Simulation summary

Formula, Symmetry, System, Theory, Remark, net spin moment [μB per atom]
Hf2TiCrN4, Pmm2, "under biaxial strain of +1.6% in the (100) plane, other dimensions fixed", HSE06, -, 0.38
RuFe3Cd4, P4/mmm, -, PBEsol+SOC, -, 1.01
Fe5Co2Pd, I-4m2, (001)-plane biaxial strain: +1.5%, r2SCAN-L, -, 2.14
MnTi2Se4, C2/m, "spiral order, spins rotating in 120° steps", PBEsol, -, 0.00
CrSCl, P3m1, at 6 GPa, HLE17, -, 1.00
Mn23C6, Fm-3m, at 6 GPa, PBEsol, doubtful, 0.33
LiMnAs, P4/nmm, (100)-plane biaxial strain: +0.5%, LDA, -, 0.00
MnSiN2, P6_3/mmc, -, LDA, not the ground state, 0.64
MnTe5, Cmmm, -, PBEsol, not the ground state, 0.63
Fe3N8, R-3m, parallel magnetic moments, LDA, -, 0.32
CoAu3In3Sn, Pmm2, spins alternating (010) planes, r2SCAN, -, 0.00
NiCl3, R-3c, -, PBEsol, -, 0.19
CrTi2HfN4, R3m, -, OFR2, -, 0.27
Fe2CoPd3Ni2, R3m, -, PBEsol, -, 1.19
CrV2NbN4, I-4m2, -, r2SCAN, -, 0.73
Ti2ZrMoSe8, C2/m, +3% biaxial strain in the (100) plane, LDA, -, 0.15
double perovskite LiLa2RuO6, -, -, TM, -, 0.30
C10H24Cu2N4O8, P-1, at 4 GPa, rVV10, not the ground state, 0.00
MnPd2Li, Fm-3m, -, TM, -, 1.12
CrAl3, I4/mmm, +2% uniaxial strain parallel to [001], PBEsol, not the ground state, 0.51
Ag3CrH6, C2/m, -, PBEsol+SOC, -, 0.30
VSe, P6_3/mmc, -, PBEsol, not the ground state, 1.02
W3VCrN5, R3m, at 1.5 GPa, HSE06, not the ground state, 0.49
Hf2FeIr3, Cmmm, -0.75% uniaxial strain parallel to [001], LDA, -, 0.32
TiV15, Pm-3m, keeping the TiNb15 lattice, r2SCAN, doubtful, 0.73
B2 MnPd, Pm-3m, -, HSE06, not the ground state, 2.43
CoRu2Au, P4/mmm, -, WC, doubtful, 0.23
Fe6PtPdNi2, P4mm, (001)-plane biaxial strain: -4.5%, TM, -, 1.79
Ce2GeCl2, P-3m1, at 6 GPa, MS1, -, 0.39
NiS2O7, P-1, -, r2SCAN, -, 0.20
Mn2Ga3, P-3m1, ferromagnetic, LDA, -, 0.58
CrNi6Sn, P4/mmm, +1% uniaxial strain parallel to [001], LDA, -, 0.22